First-principles data

## gaseous InMe2(iPr), name: isopropyldimethylindium
ωB97M-V without VV10//ωB97X-D3(BJ) results
remark: not checked against measurements
mean electronic polarisability at zero frequency: 15.3 Å^3

## gaseous SnCp2, name: bis(cyclopentadienyl)tin
ωB97M-V without VV10//ωB97X-D3(BJ) results
remark: not checked against measurements
mean electronic polarisability at zero frequency: 23.5 Å^3

## gaseous CdO, name: cadmium monoxide
ωB97M-V without VV10//ωB97X-D3(BJ) results
remark: not checked against measurements; spin-contaminated
mean electronic polarisability at zero frequency: 7.50 Å^3

## gaseous Te(OH)(OiPr), name: hydroxo(isopropoxo)tellurium
ωB97M-V without VV10//ωB97X-D3(BJ) results
remark: not checked against measurements
mean electronic polarisability at zero frequency: 13.0 Å^3

## gaseous Mo(CO)2, name: dicarbonylmolybdenum
ωB97M-V without VV10//ωB97X-D3(BJ) results
remark: not checked against measurements; a ground state's spin is unsure
mean electronic polarisability at zero frequency: 12.5 Å^3

## gaseous [Cu(iPr-amd)]2, name: (N,N'-diisopropylacetamidinato)copper dimer
ωB97M-V without VV10//ωB97X-D3(BJ) results
remark: not checked against measurements
mean electronic polarisability at zero frequency: 41.2 Å^3

## gaseous WOBr, name: bromooxotungsten
ωB97M-V without VV10//ωB97X-D3(BJ) results
remark: not checked against measurements
mean electronic polarisability at zero frequency: 10.1 Å^3

## gaseous SiCl2(NEt2), name: dichloro(diethylamido)silicon
ωB97M-V without VV10//ωB97X-D3(BJ) results
remark: not checked against measurements
mean electronic polarisability at zero frequency: 17.3 Å^3

## gaseous RuO2(OH), name: hydroxodioxoruthenium
ωB97M-V without VV10//ωB97X-D3(BJ) results
remark: not checked against measurements
mean electronic polarisability at zero frequency: 6.96 Å^3

## gaseous As(NH2), name: amidoarsenic
ωB97M-V without VV10//ωB97X-D3(BJ) results
remark: not checked against measurements; a ground state's spin is unsure
mean electronic polarisability at zero frequency: 6.43 Å^3

## gaseous RuO2Br2, name: dibromodioxoruthenium
ωB97M-V without VV10//ωB97X-D3(BJ) results
remark: not checked against measurements
mean electronic polarisability at zero frequency: 12.9 Å^3

## gaseous Ga(allyl)Me2, name: (allyl)dimethylgallium
ωB97M-V without VV10//ωB97X-D3(BJ) results
remark: not checked against measurements
mean electronic polarisability at zero frequency: 14.0 Å^3